Within HSE06, the (001) surface of In2Se in Cmcm, #63 (12.0 Å film) is found to have a calculated band gap of 0.0 eV.
Within r2SCAN+SOC, VPt2Pd6 in Fmmm is found to have a density of states within about 0.4 eV of the Fermi level of 1.004 states/eV per atom.
A neutral chlorine vacancy (V_Cl) (6-fold site) in Ac4CoCl5 in C2/m, #12 (30-atom cell, from the pure elements) was studied in r2SCAN+rVV10 (remark: doubtful: it includes the strain energy of another functional's geometry), where its formation energy equals 4.5 eV.
The (111) surface of Co3Ni in Pm-3m, #221 (4.0 Å film) was studied in r2SCAN, where its surface energy equals 2.2 J/m².